First-principles data

## single oxygen vacancy near the interface between (100)-oriented orthorhombic Hf₀.₅Zr₀.₅O₂ and the amorphous SiO₂ beneath it, 1.8 Å into the amorphous SiO2 from interface 1, total charge 0, reaction: Si-Si + H2O → Si-OH + H-Si
r²SCAN+rVV10 results
remark: one path at one site in one model; the bonds that change differ from those named; not checked against measurements
forward barrier height: 2.16 eV
reverse activation energy: 1.79 eV
reaction energy: 0.36 eV

## N vacancy close to the Si₃N₄/GaN interface for the two polar orientations of GaN, 0.8 Å into the GaN from interface 2, the N face, (000-1), of GaN against Si3N4, total charge +1, reaction: the N vacancy + H2 → 2 H on its cations
r2SCAN results
remark: one path at one site in one model; the H2 is bound to the site; the start is hardly a minimum; not checked against measurements
forward barrier height: 0.01 eV
reaction energy: -1.33 eV

## Si dangling bond (back-bonded to two Ge and one Si) near the HfO₂/SiO₂/Si₀.₇₅Ge₀.₂₅(001) interface with Si₀.₇₅Ge₀.₂₅ strained to Si, 0.6 Å into the Si0.75Ge0.25 from interface 4, the lower (001) face of Si0.75Ge0.25 against SiO2, total charge 0, reaction: Si• + HCl → Si-Cl + H
r2SCAN results
remark: one path at one site in one model; a route with other bond changes is lower; the released atom ends up bonded, not free; not checked against measurements
forward barrier height: 0.38 eV
reverse activation energy: 0.82 eV

## an O vacancy near the interface of amorphous SiO2 on amorphous InGaZnO4, 3.3 Å into the amorphous InGaZnO4 from interface 1, total charge +2, reaction: H in the O vacancy + H on a nearby anion → the vacancy + H2
HISS results
remark: one path at one site in one model; not checked against measurements
forward barrier height: 1.52 eV
reverse activation energy: 0.38 eV
reaction energy: 1.14 eV

## near-interface Si dangling-bond defect backed by one Si and two O in SiO₂ on Si(001) (model 2), 0.9 Å into the amorphous SiO2 from interface 1, total charge 0, reaction: Si-H + HF → Si-F + H2
RPBE results
remark: one path at one site in one model; the reactants have a lower arrangement; not checked against measurements
forward barrier height: 1.26 eV
reaction energy: -1.38 eV

## a Si dangling bond (backed by three C) near the interface of SiO2 on 4H-SiC(11-20), 0.8 Å into the 4H-SiC from interface 2, total charge 0, reaction: Si-H → bare Si + H in a nearby bond
RPBE results
remark: one path at one site in one model; the bonds that change differ from those named; an end point may not be fully relaxed; a higher saddle may be missing; more than one step, with one saddle converged; the same calculation in HSE06 missed its lab check
forward barrier height: 3.93 eV

## Ge DB backed by three O atoms near the Ge(001)/GeO₂ interface, 3.7 Å into the amorphous GeO2 from interface 2, total charge 0, reaction: Ge• + HCl → Ge-Cl + H
HSE06 results
remark: one path at one site in one model; the released atom ends up bonded, not free; an end point may not be fully relaxed; more than one step, with one saddle converged; the path dips below its start; not checked against measurements
forward barrier height: 1.38 eV

## an O vacancy near the interface of amorphous Al2O3 on amorphous InGaZn4O7, 1.3 Å into the amorphous Al2O3 from interface 2, total charge +1, reaction: H in the O vacancy → the vacancy + H on a nearby anion
r2SCAN results
remark: one path at one site in one model; not checked against measurements
forward barrier height: 1.81 eV

## O-vacancy defect near the interface of an amorphous Al₂O₃ film on amorphous InGaZnO₄, 0.2 Å into the amorphous InGaZnO4 from interface 1, total charge +2, reaction: H in the O vacancy + H on a nearby anion → the vacancy + H2
HSE06 results
remark: one path at one site in one model; not checked against measurements
forward barrier height: 1.58 eV
reverse activation energy: 0.73 eV
reaction energy: 0.85 eV

## unsaturated Ge bond with Ge_2Si back-bonds near the SiO₂/Si₀.₂₅Ge₀.₇₅(001) interface, Si₀.₂₅Ge₀.₇₅ being strain-free, 0.5 Å into the Si0.25Ge0.75 from interface 2, total charge +1, reaction: Ge-H + H on an anion → bare Ge + H2
r2SCAN results
remark: one path at one site in one model; the same calculation in HSE06 missed its lab check
forward barrier height: 0.51 eV
reverse activation energy: 0.33 eV
reaction energy: 0.18 eV

## a Si dangling bond (backed by two Si and one O) near the interface of HfO2/SiO2 on Si(001), 0.6 Å into the Si from interface 1, the upper (001) face of Si against SiO2, total charge 0, reaction: Si-H → H in one of that atom's back bonds
HISS results
remark: one path at one site in one model; the same calculation in HSE06 missed its lab check
forward barrier height: 2.40 eV

## O vacancy in the interfacial region between Al₂O₃ and the Ga-terminated GaAs(001) substrate, 0.1 Å into the amorphous Al2O3 from interface 1, the upper cation-terminated (001) face of GaAs against Al2O3, total charge +1, reaction: H in the O vacancy → the vacancy + H on a nearby anion
r2SCAN results
remark: one path at one site in one model; not checked against measurements
forward barrier height: 1.42 eV

## O-vacancy defect near the interface of an amorphous HfO₂ film on amorphous In₂O₃, 0.5 Å into the amorphous In2O3 from interface 2, total charge +1, reaction: H in the O vacancy → the vacancy + H on a nearby anion
HISS results
remark: one path at one site in one model; an end point may not be fully relaxed; may include a change elsewhere in the stack; not checked against measurements
forward barrier height: 1.18 eV

## Si DB (Si_3 back-bonded) near SiO₂/Si₀.₇₅Ge₀.₂₅(001), with Si₀.₇₅Ge₀.₂₅ strained to Si, 0.8 Å into the Si0.75Ge0.25 from interface 2, total charge 0, reaction: Si-F + H2O → Si-OH + HF
HSE06 results
remark: one path at one site in one model; may include a change elsewhere in the stack; not checked against measurements
forward barrier height: 0.69 eV
reverse activation energy: 0.39 eV
reaction energy: 0.30 eV

## O-vacancy defect near the interface of an amorphous Al₂O₃ film on amorphous In₃GaZn₂O₈, 1.7 Å into the amorphous In3GaZn2O8 from interface 2, total charge +1, reaction: H in the O vacancy → the vacancy + H on a nearby anion
r2SCAN results
remark: one path at one site in one model; not checked against measurements
forward barrier height: 1.52 eV
reverse activation energy: 1.58 eV
reaction energy: -0.07 eV

## vacant O site near the interface of (001)-oriented monoclinic HfO₂ on amorphous SiO₂, 0.6 Å into the amorphous SiO2 from interface 1, total charge +1, reaction: H in the O vacancy → the vacancy + H on a nearby anion
HISS results
remark: one path at one site in one model; not checked against measurements
forward barrier height: 2.33 eV
reverse activation energy: 0.96 eV
reaction energy: 1.37 eV